| compound | case | functional | remark | E(+1/0) − EV, with EV of Si [eV] |
|---|---|---|---|---|
| a Si dangling bond (backed by two Si and one O) with B in place of the Si near the interface of HfSiO4 on Si(001) | 0.7 Å into the Si from interface 1, the upper (001) face of Si against HfSiO4 | HSE06 | one site in one model; a metastable level; a nearby site is lower; a lower state of another sort isn't counted; includes a wider rearrangement of the stack; the carrier is trapped on other atoms nearby; this method missed its lab check | 0.64 |